{"formula": "Nb6AlSn", "sg": "Pm-3", "xc": "r²SCAN", "bulk modulus B [GPa]": 166}
{"formula": "Zr4CuP", "sg": "P4/mcc", "xc": "r²SCAN", "majority-minus-minority spin polarisation of the current [%]": 0.00, "smallest principal value of the plasma frequency tensor [eV]": 2.55, "largest principal value of the plasma frequency tensor [eV]": 3.74, "resistivity × mean free path (ρλ) [10⁻¹⁶ Ω m²]": 18.0, "resistivity × electron MFP, best axis [10⁻¹⁶ Ω m²]": 13.1, "resistivity times electron mean free path along the axis where the product is largest [10⁻¹⁶ Ω m²]": 22.1}
{"formula": "trigonal AlGeTe₃", "sg": "No. 162", "xc": "r2SCAN+rVV10", "bulk modulus B [GPa]": 29}
{"formula": "trigonal Sc₂CoCuSn₂", "sg": "No. 156", "xc": "r2SCAN+rVV10", "bulk modulus B [GPa]": 90}